DFT results

Within r2SCAN+rVV10, the α-PbO2 form of TiO2 co-doped on the Ti sublattice with 1 Zn and 2 Ta per 16 formula units (minimum-energy configuration among those examined, at zero applied stress) (remark: this method missed its lab check; the rutile cell can't hold a distortion that may lower it; these methods wrongly put other TiO2 phases below rutile; the α-PbO2-type cell's phonons weren't tested) is found to have an energy relative to the rutile phase of -27.0 meV per formula unit.
(Zn, F)-codoped TiO2 in the α-PbO2 structure (1 Zn_Ti + 2 F_O in 16 f.u.) (minimum-energy configuration among those examined, at zero applied stress) was studied in LDA (remark: the same calculation in r2SCAN+rVV10 missed its lab check; these methods wrongly put other TiO2 phases below rutile; the α-PbO2-type cell's phonons weren't tested), where its energy relative to the rutile phase equals -14.0 meV per formula unit.
Within LDA, α-PbO2-type TiO2 with 4 Sb for Ti and 1 Ti vacancy in 12 formula units (minimum-energy configuration among those examined, at zero applied stress) (remark: the same calculation in r2SCAN+rVV10 missed its lab check; the rutile cell can't hold a distortion that may lower it; these methods wrongly put other TiO2 phases below rutile; the α-PbO2-type cell's phonons weren't tested) is found to have an energy relative to the rutile phase of -30.9 meV per formula unit.